First-principles data

Within DFT (r2SCAN), Ru3Ti on amorphous ZrO2 (remark: a learned potential made the glass) is found to have a work function of the separated electrode of 4.047 eV and an ideal work of separation with unrelaxed surfaces of 2.815 J/m².

Within r2SCAN+rVV10 with HSE06 band edges, Mo2C (101) (Pbcn)/BaZnO2 (10-10) (P3121) (remark: this method failed a lab check: a barrier's change between two metals on one substrate) is found to have an electron Schottky barrier of 1.48 eV and a hole Schottky barrier of 2.50 eV.

the TeO2/ZrNI vdW heterojunction was studied in r2SCAN+rVV10 with HSE06 band edges, where its electron barrier from the bottom layer into the top layer equals 1.238 eV.

Within DFT (r2SCAN), the Si (100)–Cr3Si interface, with interfacial P is found to have a γ_int of 1.69 J/m².

TiSi2 (010) (Cmcm)/InGa3N4 (010) (Cm) [wurtzite (11-20)] was studied in r2SCAN+rVV10 (remark: this method failed a lab check: work of separation), where its interfacial work of separation equals 2.06 J/m².

Within dielectric-dependent PBE0, the amorphous Dy0.7Ge0.3O1.65/4H-SiC interface (remark: a learned potential made the glass; 4f levels left out) is found to have a computed insulator bandgap Eg of 5.719 eV.

Pnma Co2Si(001) on C2/m TaTe2(20-1) was studied in r2SCAN+rVV10, where its interfacial work of separation equals 1.08 J/m², its shortest interfacial contact distance equals 2.43 Å and its Φ(film) − Φ(substrate) equals -0.14 eV.

Within DFT (r2SCAN), B-for-Si substitution at the abrupt interface of SiO2 with (111)-oriented Si (impurity sheet density 0.49×10¹⁴ cm⁻²) (remark: an idealized interface; this method failed its lab check) is found to have an impurity energy at the interface relative to the Si interior of -0.40 eV.

the Ga2AsP (112) (P-4m2) [zincblende (110)]/AlGaAs2 (112) (P-4m2) [zincblende (110)] heterointerface, fit 3 was studied in r2SCAN+rVV10 with dielectric-dependent hybrid r2SCAN band edges (remark: not checked against measurements), where its hole barrier from the film into the substrate equals 0.10 eV and its electron barrier from the substrate into the film equals 0.09 eV.

TiN (100) (Fm-3m)/MgGeAs2 (001) (I-42d) was studied in r2SCAN+rVV10 with HSE06 band edges (remark: this method failed a lab check: a barrier's change between two metals on one substrate), where its electron Schottky barrier equals 1.27 eV and its hole Schottky barrier equals 0.24 eV.

MoO2 (010) (P21/c)/Al2O3 (0001) (R-3c) was studied in r2SCAN+rVV10, where its shortest interfacial contact distance equals 1.86 Å and its interface dipole Δ equals 0.17 eV.

Within r2SCAN+rVV10 with HSE06 band edges, CuAu (101) on WO3 (010) (monoclinic tungsten trioxide type) is found to have an electron Schottky barrier of 0.09 eV.